1. ScCuSi (P63/mmc): HSE06 bulk modulus B_0 109 GPa
2. SrReF6 (R-3): PBEsol bulk modulus B_0 6 GPa
3. Nb11Os (Immm): SevenNet-0 (machine-learned potential) bulk modulus B_0 190 GPa
4. In5P4As (R3m): PBEsol bulk modulus B_0 64 GPa
5. PtCl3I (C2/m): r2SCAN+D3(BJ) bulk modulus B_0 28 GPa
6. CsAgC2 (P4/mmm): PBEsol bulk modulus B_0 27 GPa
7. NaLi2Ac3Sb3H3 (R3): r2SCAN bulk modulus B_0 53 GPa
8. LaPtIn3 (I4mm): PBEsol bulk modulus B_0 79 GPa
9. ordered Hf0.2Zr0.8 (Immm): PBEsol bulk modulus B_0 102 GPa
10. Ba2LuPO6 (Fm-3m): PBEsol bulk modulus B_0 170 GPa
11. MgCdZn2O4 (I-4m2): MACE-MPA-0 (machine-learned potential) bulk modulus B_0 148 GPa
12. Sc4AsSe3 (Cmmm): vdW-DF2 bulk modulus B_0 70 GPa
13. CuSnAsSb (R3m): PBEsol bulk modulus B_0 55 GPa
14. IrPtNiAl3 (P4mm): PBEsol bulk modulus B_0 206 GPa
15. Co2P2SeS (P21): PBEsol bulk modulus B_0 168 GPa
16. MnFeAuAl3 (I4/mmm): PET-OMat-S (machine-learned potential) (remark: doubtful: it relaxed to a cell whose proportions differ from the given one's by over 8%) bulk modulus B_0 129 GPa
17. Ni2ZnSb (Fm-3m): MACE-MPA-0 (machine-learned potential) bulk modulus B_0 123 GPa
18. Pr2Zr2O5S2 (I4/mmm): MACE-MPA-0 (machine-learned potential) bulk modulus B_0 122 GPa
19. As3PSe6 (Pm): rVV10 bulk modulus B_0 31 GPa
20. Hg2Zn4S5Se (R3m): Stillinger-Weber (force field) bulk modulus B_0 83 GPa
21. ZrWN2 (P-6): PET-MAD-S 1.6 (machine-learned potential) bulk modulus B_0 282 GPa
22. SnSiO4 (P2/c): PBEsol bulk modulus B_0 237 GPa
23. TiCoAl (I4mm): EAM (force field) (remark: doubtful: it relaxed to a cell whose proportions differ from the given one's by over 8%) bulk modulus B_0 105 GPa
24. Rb2LaBiTe4 (P2/m): PET-MAD-S 1.6 (machine-learned potential) bulk modulus B_0 28 GPa